DFT results

crystal & symmetry & system & functional & remark & result & expt. \\
\hline
monoclinic ordered ZnSe0.5Te0.5 & Pm & -2.25% (001) biaxial strain & DFT (PBE) & - & directionally averaged hole effective mass (harmonic mean) 0.230 m₀ & - \\
ZrSSe & - & freestanding sheet, under an in-plane biaxial strain of +2% & r2SCAN meta-GGA & - & directionally averaged hole effective mass (harmonic mean) 0.234 m₀ & - \\
tetragonal HfSnSe4 & I-4 & - & DFT (PBE) & - & directionally averaged hole effective mass (harmonic mean) 0.903 m₀ & - \\
rhombohedral ordered Na0.25Li1.75O & R-3m & - & DFT (PBE) & - & directionally averaged hole effective mass (harmonic mean) 3.247 m₀ & - \\
27R-SiC & - & +3% biaxial (0001) strain at constant perpendicular cell length & DFT-LDA & - & directionally averaged hole effective mass (harmonic mean) 0.539 m₀ & unstrained SiC (phase not stated): hole mass = 1 m_e \\
NbVO5 & Cm & +6.75% shear strain between [010] and [100] & PBE+U & - & directionally averaged hole effective mass (harmonic mean) 2.067 m₀; E_strain 4.569 meV per atom; τ 1.641 GPa & - \\
monoclinic ordered Ge0.4Si0.6 & C2/m & +2% biaxial (001) strain at constant perpendicular cell length & GFN1-xTB (tight binding) & - & directionally averaged hole effective mass (harmonic mean) 0.216 m₀; E_strain 9.853 meV per atom; mean biaxial stress (tension positive) 3.241 GPa & - \\
defect chalcopyrite CdGa2Te4 & I-4 & +1% (100) biaxial strain & DFT (PBEsol) & - & directionally averaged hole effective mass (harmonic mean) 0.191 m₀; E_strain 0.813 meV per atom; mean biaxial stress (tension positive) 0.466 GPa & - \\
cubic Ag2InScF6 & Fm-3m & - & r2SCAN meta-GGA & doubtful: the gap is so narrow that the bands may be inverted & directionally averaged hole effective mass (harmonic mean) 1.466 m₀ & - \\
tetragonal LaNbO4 & P-4m2 & - & WC & - & directionally averaged hole effective mass (harmonic mean) 6.156 m₀ & - \\
rhombohedral ordered W0.5Mo0.5S2 & R3m & -2.4% (0001) biaxial strain & PBE+D3(BJ) & - & directionally averaged hole effective mass (harmonic mean) 0.794 m₀; E_strain 19.29 meV per atom; mean biaxial stress (tension positive) -7.606 GPa & - \\
tetragonal ordered PbSe0.2Te0.8 & I4/mmm & - & DFT (PBEsol) & - & directionally averaged hole effective mass (harmonic mean) 0.106 m₀ & - \\